Q: What does r2SCAN give for La<sub>8</sub>Si<sub>5</sub>Bi [I-4, tetragonal]?
A: The bulk modulus is 52 GPa.